Calculated properties

Compound & Symmetry & Method & Remark & Result \\
\hline
Mo1 S1 Se3 V1 & P3m1, #156 & r2SCAN+D3(BJ) & - & density 5.849 g/cm³; mean distance to the nearest neighbour 2.463 Å; lattice constant a 3.275 Å; lattice constant c 12.71 Å; mean distance from the V site to its 6 nearest neighbours 2.473 Å \\
Bi1 Na1 S2 & I4$_{1}$/amd, #141 & N12 & doubtful & mean electronic relative permittivity 9.480; long-wavelength refractive index (mean over directions) 3.079 \\
S5 Se3 Sn3 W1 & Pm, #6 & r2SCAN+rVV10 & - & calculated band gap 0.00 eV \\
PdNiCuIn & I-4m2 & HSE06 hybrid DFT & - & density of states within about 0.2 eV of the Fermi level 0.221 states/eV per atom; mean Fermi velocity 11.13 10⁵ m/s \\